{"formula": "rock-salt PbPo (110) surface", "case": "terminated by PbPo over PbPo, from the bulk band edges", "xc": "r2SCAN+rVV10", "electron affinity [eV]": 4.02}
{"formula": "PN2H (001) surface", "sg": "P212121", "case": "terminated by H over N and P, from the bulk band edges", "xc": "hybrid DFT (HSE06)", "electron affinity [eV]": 1.60}
{"formula": "HoBi2O4Br (001) surface", "sg": "P4/mmm", "case": "terminated by a half-occupied layer of Br over Bi, from the bulk band edges", "xc": "DFT (r2SCAN)", "remark": "4f levels left out", "electron affinity [eV]": 5.16}
{"formula": "α-Sr2V2O7 (010) surface", "case": "terminated by O over 2 O, from the bulk band edges", "xc": "DFT (r2SCAN)", "electron affinity [eV]": 3.95}
{"formula": "cesium sodium aluminum fluoride (Cs2NaAl3F12)", "sg": "R-3m", "case": "(01-12) slab, terminated by a half-occupied layer of F over Cs, from the bulk band edges", "xc": "hybrid DFT (HSE06)", "electron affinity [eV]": 0.40}
{"formula": "RbY(SeO3)Cl2", "sg": "P-1", "case": "(001) surface, ending in Rb over Cl, Cl, Se, O and O, from the bulk band edges", "xc": "hybrid DFT (HSE06)", "electron affinity [eV]": 1.28}
{"formula": "Ba2Sb2O2Se3 (001) surface", "sg": "C2/m", "case": "terminated by a half-occupied layer of Se over Sb, Se and O, from the bulk band edges", "xc": "r2SCAN+rVV10", "electron affinity [eV]": 3.93}
{"formula": "δ-GeS2 (110) surface", "case": "terminated by a half-occupied layer of S over GeS, from the bulk band edges", "xc": "hybrid DFT (HSE06)", "electron affinity [eV]": 3.87}
{"formula": "Bi2GeS4 (0001) surface", "sg": "R-3m", "case": "terminated by S over Bi, from the bulk band edges", "xc": "hybrid DFT (HSE06)", "electron affinity [eV]": 5.04}
{"formula": "ordered CdTe0.75Se0.25 (010) surface", "sg": "Pmm2", "case": "terminated by CdTe over CdSe, from the bulk band edges", "xc": "hybrid DFT (HSE06)", "electron affinity [eV]": 4.41}
{"formula": "low-temperature Ru2Ge3 (100) surface", "case": "terminated by Ge over Ge and Ru, from the bulk band edges", "xc": "DFT (r2SCAN)", "electron affinity [eV]": 4.19}
{"formula": "Co2(OH)3Cl (100) surface", "sg": "C2/m", "case": "terminated by O2H2 over 2 Co, from the bulk band edges", "xc": "hybrid DFT (HSE06)", "electron affinity [eV]": 1.95}
{"formula": "KOH·4H2O (100) surface", "sg": "P21/c", "case": "terminated by H over OH2, from the bulk band edges", "xc": "hybrid DFT (HSE06)", "electron affinity [eV]": -0.11}
{"formula": "Cd4BeS5", "sg": "I-4", "case": "(100) surface, ending in S over Cd and Cd, from the bulk band edges", "xc": "DFT (r2SCAN)", "electron affinity [eV]": 5.32}
{"formula": "C8H7NdO9 (001) surface", "sg": "P-1", "case": "terminated by O (out of HO) over O, a half-occupied layer of C, H, H (out of HO) and HO, from the bulk band edges", "xc": "r2SCAN+rVV10", "remark": "4f levels left out", "electron affinity [eV]": 4.28}
{"formula": "Cu10Hg3Zn2Sn5S20 (001) surface", "sg": "C2", "case": "terminated by a half-occupied layer of Hg over S, Cu, S, Sn and S, from the bulk band edges", "xc": "DFT (r2SCAN)", "electron affinity [eV]": 4.85}